DFT results

r²SCAN run on Ti2SiC (P63/mmc), interstitial Na (remark: with one Si atom pushed out of its site, with the framework broken) finished: Eb of one added Na atom = -3.47 eV
r²SCAN run on MoN2Zn (P63mc), sodium interstitial defect (remark: with the framework broken) finished: Eb of one added Na atom = -3.45 eV
r²SCAN run on yttrium hexacyanocobaltate(III) (YCo(CN)6) (P63/mmc), sodium interstitial defect finished: Eb of one added Na atom = 0.30 eV, insertion voltage for a single Na atom = 0.30 V, relaxation volume Ω_rel of an interstitial sodium atom = 11.2 Å³, Na-induced change in net cell magnetic moment (one atom added) = 1 μ_B
r²SCAN run on O3RhSr2 (Immm), sodium interstitial defect (remark: may include the filling of a band) finished: Eb of one added Na atom = -1.58 eV, insertion voltage for a single Na atom = -1.58 V
r²SCAN run on HgZn3O4 (Pmn21), interstitial Na (remark: may include the filling of a band) finished: Eb of one added Na atom = 0.31 eV, insertion voltage for a single Na atom = 0.31 V
r2SCAN+rVV10 run on Mg3CdTe4 (P-4m2), interstitial Na (remark: may include the filling of a band) finished: Eb of one added Na atom = -0.79 eV, insertion voltage for a single Na atom = -0.79 V
r2SCAN+U run on La9Ni5O19 (Fmm2), sodium interstitial defect (remark: may include the filling of a band) finished: Eb of one added Na atom = 2.79 eV, insertion voltage for a single Na atom = 2.79 V
r²SCAN run on Gd3O12Y5 (P1), sodium interstitial defect finished: Eb of one added Na atom = -2.50 eV, insertion voltage for a single Na atom = -2.50 V, relaxation volume Ω_rel of an interstitial sodium atom = 7.5 Å³, Na-induced change in net cell magnetic moment (one atom added) = 1 μ_B
r²SCAN run on zinc blende cadmium(II) sulfide (F-43m), sodium interstitial defect finished: Eb of one added Na atom = -0.20 eV, insertion voltage for a single Na atom = -0.20 V, relaxation volume Ω_rel of an interstitial sodium atom = 23.6 Å³, Na-induced change in net cell magnetic moment (one atom added) = 0.00 μ_B
r2SCAN+U run on Ba2NiO6U (Fm-3m), sodium interstitial defect (remark: with one Ni atom pushed out of its site, with the framework broken) finished: Eb of one added Na atom = -1.33 eV
r2SCAN+rVV10 run on Ba2P3Zn2 (C2/m), sodium interstitial defect (remark: may include the filling of a band) finished: Eb of one added Na atom = -0.09 eV, insertion voltage for a single Na atom = -0.09 V
r2SCAN+rVV10 run on ordered ZnTe0.8Se0.2 (P3m1), sodium interstitial defect (remark: may include the filling of a band) finished: Eb of one added Na atom = -0.42 eV, insertion voltage for a single Na atom = -0.42 V
r²SCAN run on SiO2 (C2/m), interstitial Na finished: Eb of one added Na atom = -0.92 eV, insertion voltage for a single Na atom = -0.92 V, relaxation volume Ω_rel of an interstitial sodium atom = -24.3 Å³, Na-induced change in net cell magnetic moment (one atom added) = 1 μ_B
r²SCAN run on Fe3Al2Si3 (P-1), interstitial Na (remark: with one Al atom pushed out of its site, with the framework broken) finished: Eb of one added Na atom = -4.73 eV